[DD-PBE0 on HSE06 geometries] ferroelectric orthorhombic HfO₂, defect pair of Si substituting for Hf and Si substituting for Hf (Si_Hf–Si_Hf), charge +1, spin 1/2, about C1 symmetry, nucleus: Si with 4 O at 1.64 to 1.67 Å, part of the defect, 2.84 Å from the atom with the most spin (remark: a lower, rearranged state exists; the electron may be partly the host's own): integrated spin magnetization in the atom's Voronoi volume = -0.003 electrons
[r²SCAN on HSE06 geometries] 3C-SiC [No. 216], defect pair of a missing Si atom and a C antisite on the Si site (v_Si–C_Si), 3C polytype, charge -1, spin 3/2, about Cs symmetry, nucleus: C with 3 Si at 1.83 Å, 3.62 Å from the atom with the most spin: integrated spin magnetization in the atom's Voronoi volume = 0.560 electrons